{"formula": "CuZnGePN4", "sg": "I-4", "case": "temperature: 300, grain: 20", "xc": "DFT (r2SCAN)", "max. principal κL (300 K, BTE, r2SCAN) [W/(m K)]": 16.58, "average lattice thermal conductivity κL at 300 K without isotope scattering (Boltzmann transport equation, r2SCAN) [W/(m K)]": 13.99, "4-phonon to total scattering rate ratio for heat-carrying modes (phonon BTE, r2SCAN, 300 K) [%]": 15.9, "mean free path above which phonons carry half of the heat at 300 K (Boltzmann transport, r²SCAN) [nm]": 133.5, "κ_lat along the a axis at 300 K from the phonon Boltzmann equation in r2SCAN [W/(m K)]": 11.89, "r2SCAN lattice thermal conductivity κL in the b direction at 300 K from the phonon Boltzmann equation [W/(m K)]": 11.89}
{"formula": "Ga3Zn5Ba2", "sg": "#38", "case": "spin-orbit: if heavy", "xc": "DFT (r2SCAN)", "r2SCAN logarithmically averaged phonon energy ħω_log, with the spin-orbit coupling correction if any [meV]": 9.7, "intrinsic London penetration depth from r²SCAN, with any correction for spin-orbit coupling [nm]": 62, "coherence length ξ of the defect-free superconductor from r2SCAN, with any correction for spin-orbit interaction [nm]": 347, "superconducting gap variation across the Fermi surface (r2SCAN, SOC-corrected where applicable) [%]": 32, "electron–phonon coupling constant times mean square phonon energy (r2SCAN, including any spin–orbit correction) [meV²]": 87}
{"formula": "AuGeP", "sg": "#160", "xc": "DFT (r2SCAN)", "E_form [eV atom⁻¹]": -0.13}
{"formula": "WFeCs4O8", "sg": "#11", "xc": "r²SCAN+U", "shear modulus G [GPa]": 11, "elastic modulus [GPa]": 28}
{"formula": "lead aluminate", "sg": "#40", "xc": "DD-RSH-CAM with spin-orbit coupling", "calculated bandgap [eV]": 5.97}
{"formula": "Mn2MgBaO6", "sg": "#162", "case": "(0001) surface", "xc": "DFT (r2SCAN)", "ionization potential (IP) [eV]": 2.57}
{"formula": "SnSb2", "sg": "Cmmm", "case": "(110) surface", "xc": "r²SCAN+rVV10", "surface formation energy [J/m²]": 0.54}
{"formula": "Ge2B2As4O13", "sg": "#32", "case": "(100) surface", "xc": "DFT (r2SCAN)", "surface formation energy [J/m²]": 0.11}
{"formula": "Os2Nd Laves phase", "xc": "DFT (r2SCAN)", "incompressibility [GPa]": 203}
{"formula": "rock-salt indium antimonide", "sg": "#225", "xc": "r²SCAN+rVV10", "incompressibility [GPa]": 59, "experiment": "InSb (F-43m): bulk modulus 46.6 GPa (293 K)"}
{"formula": "Ni7Fe3Gd2", "sg": "#10", "xc": "DFT (r2SCAN)", "maximum local moment m_max [μB]": 7.20, "magnetization [T]": 0.23, "absolute DOS spin polarization at EF [%]": 49, "lowest energy among non-FM spin configurations, referenced to FM [meV per magnetic atom]": -41}
{"formula": "B3AsSe2", "sg": "#160", "xc": "r²SCAN+rVV10", "E_form [eV atom⁻¹]": -0.15}
{"formula": "zirconium disulfide", "sg": "#164", "xc": "vdW-DF-cx", "density [g cm⁻³]": 3.89, "ΔE vs. competing phases [meV atom⁻¹]": -34, "experiment": "density 3.87 g/cm³ (C6 (CdI2 type), 298 K)"}
{"formula": "Ir2Pt6BeSi3", "sg": "P-4m2", "xc": "DFT (r2SCAN)", "frequency shift per unit pressure of the highest Gamma-point phonon [cm⁻¹ per GPa]": 3.79, "Grüneisen constant of the highest-wavenumber vibration at the Brillouin zone centre": 2.01, "Raman pressure coefficient ∂ω/∂p (highest-frequency Raman line) [cm⁻¹ per GPa]": 3.79, "minimum Grüneisen parameter of zone-center modes above 50 cm⁻¹": 1.28, "bulk modulus under hydrostatic pressure [GPa]": 240, "maximum zone-center phonon frequency without the nonanalytic correction [cm⁻¹]": 453}
{"formula": "Pt3Cs4S5", "sg": "#167", "case": "(0001) surface", "xc": "DFT (r2SCAN)", "ionization potential (IP) [eV]": 2.80}
{"formula": "NdPt2B2C", "sg": "I4/mmm", "xc": "isotropic Eliashberg theory in r²SCAN", "superconducting transition temperature from isotropic Eliashberg theory [K]": 13.5}
{"formula": "Ni5SbTe2", "sg": "I4/mmm", "xc": "DFT (r2SCAN)", "electron-phonon resistivity at 300 K [micro-ohm cm]": 29.1}
{"formula": "TaAlZn2N4", "sg": "#33", "xc": "hybrid DFT (HSE06)", "E_form [eV atom⁻¹]": -0.82}
{"formula": "Na4B5C5", "sg": "#8", "xc": "DFT (r2SCAN)", "E_form [eV atom⁻¹]": -0.10}
{"formula": "B3ON2H", "sg": "#8", "xc": "hybrid DFT (HSE06)", "calculated min. direct gap [eV]": 6.33}
{"formula": "Cu2SiO3", "sg": "#36", "xc": "DFT (r2SCAN)", "mean atomic volume [Å³/atom]": 11.9}
{"formula": "calcium metaborate", "sg": "#14", "xc": "DFT (r2SCAN)", "E_form [eV atom⁻¹]": -2.91, "experiment": "CaB2O4 (orthorhombic): formation enthalpy -2077 kJ/mol, or -3.075 eV/atom (298 K)"}
{"formula": "Bi2Mg5Sb8", "sg": "#98", "case": "temperature: 900, bands: hse06", "xc": "Boltzmann transport with scattering in proportion to the density of states (r²SCAN's bands fitted to HSE06's, with spin-orbit coupling)", "undoped Seebeck coefficient at 900 K (scattering rate proportional to the DOS) [μV K⁻¹]": -443}
{"formula": "Sn12Ga3K3Ge8", "sg": "#223", "xc": "DFT (r2SCAN)", "mean atomic volume [Å³/atom]": 29.6}
{"formula": "Bi2Sb", "sg": "#164", "xc": "r²SCAN+rVV10", "mean atomic volume [Å³/atom]": 32.4}
{"formula": "BeB2CN4", "sg": "Cm", "xc": "hybrid DFT (HSE06)", "calculated bandgap [eV]": 4.22}
{"formula": "Hg9Rh4Sm11", "sg": "#65", "xc": "DFT (r2SCAN)", "remark": "4f moments left out", "magnetic moment [μB/atom]": 0.00}
{"formula": "Al3CuPd", "sg": "#63", "xc": "DFT (r2SCAN)", "magnetic moment [μB/atom]": 0.00}
{"formula": "Bi6Ba5O18", "sg": "#150", "xc": "DFT (r2SCAN)", "density [g cm⁻³]": 7.74, "ΔE vs. competing phases [meV atom⁻¹]": 21, "E_coh [eV atom⁻¹]": 4.41, "N(EF) [per eV per atom]": 0.10}
{"formula": "InNbO4", "sg": "P2/c", "case": "(11-1) surface", "xc": "DFT (r2SCAN)", "surface formation energy [J/m²]": 0.99}
{"formula": "ordered WSe1.5S0.5", "sg": "#194", "xc": "r²SCAN+rVV10", "density [g cm⁻³]": 8.79, "ΔE vs. competing phases [meV atom⁻¹]": 1, "E_coh [eV atom⁻¹]": 5.35}
{"formula": "CdPbF6", "sg": "#148", "xc": "DFT (r2SCAN)", "electronic contribution to the dielectric constant from r2SCAN": 2.52}